Simulation summary

PBEsol run on monoclinic Ta3Mo(001) surface (space group P21/m), 11.0 Å thin film finished: workfunction = 4.03 eV
r2SCAN run on tetragonal YSc4Pd5(101) surface (space group P4/mmm), 6.5 Å thin film finished: workfunction = 3.68 eV
PBEsol run on Co4PtNi (space group Pmm2), (110) surface, 8.2 Å film finished: workfunction = 5.24 eV
HISS run on Mg2CuAl, (0001) surface slab, approximately 13 Å thick, indexed in the ordered unit cell, with Ca on the outermost Mg sites finished: workfunction = 2.70 eV
PBEsol run on MgAuSb, (110) surface slab, thickness ≈ 11 Å, indices referred to the ordered cell finished: workfunction = 4.23 eV
HSE06 run on Zr2Ni4InGa (space group P-3m1), (10-10) surface, 7.2 Å film finished: workfunction = 3.78 eV
PBEsol run on LaFe2Si, (11-20) film, about 8 Å thick (on the ordered crystal's own axes) finished: workfunction = 3.60 eV
HSE06 run on tetragonal HfPt7(100) surface (space group I4/mmm), 3.9 Å thin film finished: workfunction = 5.24 eV
HSE06 run on hexagonal Ta4GaGeC2(11-20) surface (space group P-6m2), 4.7 Å thin film (remark: doubtful: the k-mesh, or the interpolation on it, may be too coarse) finished: workfunction = 4.03 eV
r2SCAN+D3(BJ) run on hexagonal aluminium diboride(11-20) surface (space group P6/mmm), 6.0 Å thin film finished: workfunction = 4.93 eV
optB88-vdW run on TaVB4 (space group P6/mmm), (11-20) surface, 7.6 Å film finished: workfunction = 5.17 eV
WC run on trigonal Ti2TaC2N(10-10) surface (space group P-3m1), 5.3 Å thin film finished: workfunction = 3.75 eV